First-principles data

According to MACE-MPA-0 (machine-learned potential), Ni$_{2}$MnCo$_{7}$ (P3m1, no. 156) has a volume of 10.8 Å³/atom.
At the r2SCAN level, IrCo$_{3}$Mo$_{4}$ (Pmm2, no. 25) (at 4 GPa) shows a volume of 13.1 Å³/atom.